{"formula": "orthorhombic B8 La1 Th1 W2", "sg": "No. 38", "case": "-1.5% biaxial strain in the (001) plane", "xc": "DFT (r2SCAN)", "calculated E_g [eV]": 0.00}
{"formula": "hexagonal Cu1 Mn3 O8 Sc1", "sg": "No. 186", "xc": "PBE+U", "formation energy per atom [eV/atom]": -2.12}